Computed values

[r2SCAN+rVV10] C6H8AuN3 (space group C2/m): energy separation ΔE to the next valence band = 1.34 eV
[r2SCAN] MoSCl (space group F-43m): energy separation ΔE to the next valence band = 0.00 eV
[r2SCAN] calcium tin sulfide (CaSnS3) (space group R-3, No. 148): energy separation ΔE to the next valence band = 0.00 eV
[r2SCAN+rVV10] C7H9AuN4S2 (space group P-1, No. 2): energy separation ΔE to the next valence band = 0.77 eV
[r2SCAN+rVV10] C3H12N12O2 (space group P-1, No. 2): energy separation ΔE to the next valence band = 0.00 eV
[r2SCAN] cesium mercury hydride (Cs3HgH5) (space group I4/mcm, No. 140): energy separation ΔE to the next valence band = 0.84 eV
[r2SCAN+rVV10] rubidium copper hafnium selenide (RbCuHfSe3) (space group P21/m, No. 11): energy separation ΔE to the next valence band = 0.33 eV
[r2SCAN+rVV10] Cs2SCl4 (space group I4/mmm): energy separation ΔE to the next valence band = 0.78 eV
[r2SCAN+rVV10] C17H11N3O3 (space group P21, No. 4): energy separation ΔE to the next valence band = 0.00 eV
[r2SCAN+rVV10] C8H14O10 (space group P21/c, No. 14): energy separation ΔE to the next valence band = 0.00 eV
[r2SCAN+rVV10] C6H13NO4 (space group P2/c): energy separation ΔE to the next valence band = 0.00 eV
[r2SCAN] CaH2P2O7 (space group C2/c): energy separation ΔE to the next valence band = 0.00 eV
[r2SCAN+rVV10] BaB2S4 (space group R-3, No. 148): energy separation ΔE to the next valence band = 0.02 eV
[r2SCAN] strontium palladium sulfide (SrPd2S3) (space group P41212, No. 92): energy separation ΔE to the next valence band = 0.02 eV
[r2SCAN+rVV10] C16H14N2O3S2 (space group P-1, No. 2): energy separation ΔE to the next valence band = 0.19 eV
[r2SCAN+rVV10] TmHBrCl (space group P63mc, No. 186): energy separation ΔE to the next valence band = 0.19 eV
[r2SCAN] Na2ZnSbH (space group P21/m): energy separation ΔE to the next valence band = 0.00 eV
[r2SCAN] Rb2Ca2O3 (space group P21/c): energy separation ΔE to the next valence band = 0.00 eV
[r2SCAN] SnP4O11 (space group Cmce, No. 64): energy separation ΔE to the next valence band = 0.00 eV
[r2SCAN+rVV10] C5H7N5O2S (space group P21/c, No. 14): energy separation ΔE to the next valence band = 0.00 eV
[r2SCAN] sodium thallium indium fluoride (Na2TlInF6) (space group R3, No. 146): energy separation ΔE to the next valence band = 1.74 eV
[r2SCAN] Ca3TeO6 (space group R-3, No. 148): energy separation ΔE to the next valence band = 0.12 eV
[r2SCAN] thulium platinum antimonide (TmPtSb) (space group F-43m, No. 216): energy separation ΔE to the next valence band = 0.00 eV
[r2SCAN] LiAc4CuO8 (space group Cmmm): energy separation ΔE to the next valence band = 0.04 eV
[r2SCAN+rVV10] barium calcium magnesium telluride (BaCa2MgTe4) (space group Cmcm, No. 63): energy separation ΔE to the next valence band = 0.07 eV
[r2SCAN+rVV10] Rb2CaGeI6 (space group Fm-3m): energy separation ΔE to the next valence band = 0.00 eV
[r2SCAN+rVV10] silver platinum iodide (Ag2PtI6) (space group P-31m, No. 162): energy separation ΔE to the next valence band = 0.00 eV
[r2SCAN] AgBiOF2 (space group Cmcm): energy separation ΔE to the next valence band = 0.44 eV
[r2SCAN] potassium sodium scandium fluoride (KNaScF5) (space group C2/c, No. 15): energy separation ΔE to the next valence band = 0.00 eV
[r2SCAN+rVV10] K2CuMgBr5 (space group Cmc21): energy separation ΔE to the next valence band = 0.00 eV
[r2SCAN] RbMgScO3 (space group Cmcm): energy separation ΔE to the next valence band = 0.04 eV
[r2SCAN+rVV10] RbErGeBr6 (space group P312): energy separation ΔE to the next valence band = 0.91 eV